Calculated properties

According to r2SCAN+rVV10, BiCdNa2KO in Cmcm, No. 63 has a density of 4.73 g/cm³, a cohesive energy (E_coh) of 2.45 eV/atom and a density of states at the Fermi level of 0.043 per eV per atom.

At the DFT-r2SCAN level, NiAlSb in F-43m shows a density of 6.66 g/cm³, an energy relative to the most stable decomposition products of 92 meV per atom, a cohesive energy (E_coh) of 3.95 eV/atom and a density of states at the Fermi level of 0.26 per eV per atom.